PBEsol run on InGa2Sb3 [Imm2], -2% biaxial strain in the (001) plane finished: maximum first-shell bond length around antimony = 2.801 Å, out-of-plane strain ε_⊥ for the (001) orientation = 1.921 %
PBE+D3(BJ) run on NiSbTe4 [P2/m], +0.8% biaxial strain in the (010) plane finished: maximum first-shell bond length around antimony = 3.038 Å, out-of-plane strain ε_⊥ for the (010) orientation = -0.599 %
PBEsol run on In2GaAlSbAs3 [Pmm2] finished: maximum first-shell bond length around antimony = 2.766 Å
PBEsol run on Al4P2AsSb [Pmm2], at 2 GPa finished: maximum first-shell bond length around antimony = 2.592 Å, ΔV/V_0 = -2.555 %
PBE run on BaZrSb6 [C2/m], -1.2% biaxial strain in the (001) plane finished: maximum first-shell bond length around antimony = 3.067 Å, out-of-plane strain ε_⊥ for the (001) orientation = 1.387 %
PBEsol run on Al2AsSb [C222], -3% uniaxial strain along [100] finished: maximum first-shell bond length around antimony = 2.651 Å, average transverse strain = 1.043 %
PBE run on In3As2Sb [Imm2], -3% uniaxial strain along [100] finished: maximum first-shell bond length around antimony = 2.859 Å, average transverse strain = 0.785 %
PBEsol run on Sb2S [Cmce], at 2 GPa finished: maximum first-shell bond length around antimony = 3.171 Å, ΔV/V_0 = -4.046 %
PBE run on In4P2AsSb [Pmm2], +2.25% uniaxial strain along [010] finished: maximum first-shell bond length around antimony = 2.823 Å, average transverse strain = -0.631 %
PBEsol run on Sb2WO6 [Aea2] finished: maximum first-shell bond length around antimony = 2.309 Å
PBE run on Ni3Sn2Sb2 [C2/m], +0.5% uniaxial strain along [001] finished: maximum first-shell bond length around antimony = 2.758 Å, average transverse strain = -0.158 %
PBE run on InSb [Pmmn], -0.75% uniaxial strain along [100] finished: maximum first-shell bond length around antimony = 3.290 Å
r2SCAN run on Na3Sb [Pmm2] (remark: doubtful) finished: maximum first-shell bond length around antimony = 3.497 Å
r2SCAN run on Ga2AlSb3 [Pm], +2% uniaxial strain along [001] finished: maximum first-shell bond length around antimony = 2.703 Å, average transverse strain = -0.356 %
PBE+D3(BJ) run on Sb2Se3 [Pnma], -1.5% uniaxial strain along [010] finished: maximum first-shell bond length around antimony = 3.105 Å, average transverse strain = 0.498 %
PBE run on Ni8As6BiSb [Fmm2], -3% uniaxial strain along [001] finished: maximum first-shell bond length around antimony = 2.544 Å, average transverse strain = 1.134 %
PBEsol run on Zn3PSb [Pmm2], -1.2% biaxial strain in the (001) plane finished: maximum first-shell bond length around antimony = 2.719 Å, out-of-plane strain ε_⊥ for the (001) orientation = 1.209 %
PBE run on In3GaSb4 [Cm], -1.5% biaxial strain in the (001) plane finished: maximum first-shell bond length around antimony = 2.893 Å, out-of-plane strain ε_⊥ for the (001) orientation = 1.302 %
PBE run on Ga7P4Sb3 [Cm], +0.75% biaxial strain in the (001) plane finished: maximum first-shell bond length around antimony = 2.699 Å, out-of-plane strain ε_⊥ for the (001) orientation = -0.498 %
PBEsol run on Sb2V2P3Cl3 [Pmm2], at 1.5 GPa finished: maximum first-shell bond length around antimony = 2.686 Å, ΔV/V_0 = -3.603 %
PBE run on Cu2Mn2AsSb [P21/m], -1.5% uniaxial strain along [100] finished: maximum first-shell bond length around antimony = 2.956 Å, average transverse strain = 0.718 %
PBEsol run on Ga2Al4As3Sb3 [Cm], -0.75% biaxial strain in the (100) plane finished: maximum first-shell bond length around antimony = 2.661 Å, out-of-plane strain ε_⊥ for the (100) orientation = 0.738 %
PBEsol run on In2AlAs2Sb [Imm2], +2.4% biaxial strain in the (010) plane finished: maximum first-shell bond length around antimony = 2.810 Å, out-of-plane strain ε_⊥ for the (010) orientation = -1.547 %
PBEsol run on AgSbS2 [Pmmm] finished: maximum first-shell bond length around antimony = 2.687 Å